Calculated properties

Ti3Mo2Si3C (P63/mcm, hexagonal) was studied in r2SCAN meta-GGA, where its net magnetization equals 0.00 μ_B/atom.

Within r²SCAN+rVV10, TlSiTe2 (P-421c, tetragonal) is found to have a formation energy per atom of -0.17 eV/atom.

SiHSeF (Pm, monoclinic) was studied in r²SCAN+rVV10, where its formation energy per atom equals -1.22 eV/atom.

CsKSi2 (I41/acd, tetragonal) was studied in r²SCAN+rVV10, where its calculated density equals 2.82 g/cc, its E_hull (compound itself excluded from the hull) equals 29 meV per atom and its cohesive energy per atom equals 2.97 eV/atom.

CuBi (Pmma, orthorhombic) was studied in r2SCAN meta-GGA, where its calculated density equals 10.05 g/cc, its E_hull (compound itself excluded from the hull) equals 85 meV per atom, its cohesive energy per atom equals 3.00 eV/atom and its D(E_F) equals 0.29 per eV per atom.

TaW3N6 (P63/mcm) was studied in r2SCAN meta-GGA, where its atomic volume equals 11.2 Å3/atom.

Co3Ir8Ge4 (P4/mmm, tetragonal) was studied in r2SCAN meta-GGA (remark: the magnetic order is undecided), where its largest atomic magnetic moment equals 1.97 μB, its spontaneous magnetization equals 0.42 T, its magnitude of the spin polarization at the Fermi level equals 61 % and its ferromagnetic stabilization energy relative to the lowest competing magnetic order equals 0.0 meV per magnetic atom.

Ti11Si6Te2 (Cmce, orthorhombic) was studied in r2SCAN meta-GGA (remark: the magnetic order is undecided), where its net magnetization equals 0.00 μ_B/atom.

MgPdTeO6 (P-31c, trigonal) was studied in r2SCAN meta-GGA, where its K_0 equals 132 GPa.

Within r²SCAN, against HSE06's band edges, the neon interstitial in scheelite-type HfSiO4 (I41/a, tetragonal) is found to have an E_A − E_V of 6.17 eV and an energy separation between the deepest defect level and the nearest band edge of 0.56 eV.

CsPa3O2N4 (P-3m1) was studied in r²SCAN+rVV10, where its atomic volume equals 15.8 Å3/atom.

Within r2SCAN meta-GGA, PbTi2O6 (C2/m) is found to have a net magnetization of 0.00 μ_B/atom.